Computed values

Re (rhenium) (P6₃/mmc, no. 194), [0001] tensile deformation with full transverse and shear relaxation
functional: RPBE
remark: in r2SCAN the structure is unstable, or nearly so, even before it's strained
true tensile stress (at 1% tensile strain): 5.43 GPa
true tensile stress (at 2.5% tensile strain): 13.2 GPa
true tensile stress (at 5% tensile strain): 24.9 GPa
true tensile stress (at 7.5% tensile strain): 34.3 GPa
true tensile stress (at 10% tensile strain): 41.7 GPa
true tensile stress (at 12.5% tensile strain): 45.9 GPa

InAs (F-43m), under a constant hydrostatic tension of 2 GPa, in tension along [111], other stresses relaxed, stress and strain counted from the hydrostatic state
functional: DFT (PBEsol)
true tensile stress (at 1% tensile strain): 0.80 GPa
true tensile stress (at 2.5% tensile strain): 2.02 GPa
true tensile stress (at 5% tensile strain): 3.88 GPa
true tensile stress (at 7.5% tensile strain): 5.51 GPa
true tensile stress (at 10% tensile strain): 6.81 GPa
true tensile stress (at 12.5% tensile strain): 7.67 GPa

VN (vanadium nitride) (Fm-3m, no. 225), [110] tensile deformation with full transverse and shear relaxation
functional: r2SCAN meta-GGA
remark: in r2SCAN the structure is unstable, or nearly so, even before it's strained
true tensile stress (at 1% tensile strain): 4.07 GPa
true tensile stress (at 2.5% tensile strain): 9.46 GPa
true tensile stress (at 5% tensile strain): 16.3 GPa
true tensile stress (at 7.5% tensile strain): 19.0 GPa
true tensile stress (at 10% tensile strain): 21.8 GPa
true tensile stress (at 12.5% tensile strain): 26.7 GPa

NaCl (sodium chloride) (Fm-3m, no. 225), [100] tensile deformation with full transverse and shear relaxation
functional: DFT (PBEsol)
remark: past the first instability in r2SCAN
true tensile stress (at 14.4% tensile strain): 2.82 GPa
true tensile stress (at 15% tensile strain): 2.83 GPa
true tensile stress (at 17.5% tensile strain): 2.81 GPa
true tensile stress (at 20% tensile strain): 2.74 GPa

PtAl2 (Fm-3m), fluorite-type structure, in uniaxial strain normal to (100), lateral lattice held
functional: r2SCAN meta-GGA
true tensile stress (at 1.2% tensile strain): 2.21 GPa
true tensile stress (at 3% tensile strain): 5.24 GPa
true tensile stress (at 6% tensile strain): 9.73 GPa
true tensile stress (at 9% tensile strain): 13.6 GPa
true tensile stress (at 12% tensile strain): 16.9 GPa
true tensile stress (at 15% tensile strain): 19.7 GPa

Co (P63/mmc), in uniaxial strain normal to (0001), lateral lattice held
functional: r2SCAN meta-GGA
remark: past the first instability in PBEsol
true tensile stress (at 30% tensile strain): 37.1 GPa
true tensile stress (at 33% tensile strain): 36.9 GPa
true tensile stress (at 36% tensile strain): 36.3 GPa

TiN (titanium nitride) (Fm-3m, no. 225), ordered alloy with chlorine at a site fraction x = 1/8 on the nitrogen sublattice, neutral Ti8N7Cl cell of symmetry Fm-3m, in tension along [100], other stresses relaxed
functional: RPBE
true tensile stress (at 15% tensile strain): 21.4 GPa
true tensile stress (at 17.5% tensile strain): 21.2 GPa
true tensile stress (at 20% tensile strain): 20.7 GPa

WC (tungsten carbide) (P-6m2, no. 187), WC-type phase, preloaded to 2 GPa in hydrostatic tension, then stretched along [0001], other stresses kept at their preload values, stress and strain measured from the preloaded state
functional: r2SCAN meta-GGA
remark: past the first instability in r2SCAN
true tensile stress (at 27.5% tensile strain): 110.0 GPa
true tensile stress (at 30% tensile strain): 109.6 GPa
true tensile stress (at 32.5% tensile strain): 108.0 GPa
true tensile stress (at 35% tensile strain): 104.9 GPa

Cu (copper) (Fm-3m, no. 225), ordered alloy with sulfur at a site fraction x = 1/16 on the copper sublattice, neutral Im-3m Cu₁₅S cell, [110] uniaxial tensile loading, all other stresses relaxed to zero
functional: RPBE
true tensile stress (at 10% tensile strain): 3.37 GPa

Ru (ruthenium) (Fm-3m, no. 225), uniaxial deformation normal to the (110) planes, Poisson effect suppressed
functional: RPBE
remark: past the first instability in r2SCAN
true tensile stress (at 6% tensile strain): 25.7 GPa
true tensile stress (at 9% tensile strain): 33.9 GPa
true tensile stress (at 12% tensile strain): 39.7 GPa
true tensile stress (at 15% tensile strain): 43.5 GPa
true tensile stress (at 18% tensile strain): 45.7 GPa
true tensile stress (at 21% tensile strain): 46.6 GPa

GaSb (gallium antimonide) (F-43m, no. 216), [111] tensile deformation with full transverse and shear relaxation
functional: RPBE
true tensile stress (at 1% tensile strain): 0.79 GPa
true tensile stress (at 2.5% tensile strain): 1.95 GPa
true tensile stress (at 5% tensile strain): 3.67 GPa
true tensile stress (at 7.5% tensile strain): 5.10 GPa
true tensile stress (at 10% tensile strain): 6.21 GPa
true tensile stress (at 12.5% tensile strain): 6.96 GPa